Simulation summary

DFT (PBEsol) gives a neutral Ba vacancy (VBa) in barium tungsten rhenium oxide Ba2WReO6 [Fm-3m] (pure-element reservoirs, 30-atom supercell) (remark: doubtful) an E_f of 3.23 eV.
PET-OMAD-S (machine-learned potential) predicts that a neutral Si vacancy in Sn2Ge5Si [R3m] (32-atom cell, from the pure elements) has an E_f of 1.30 eV.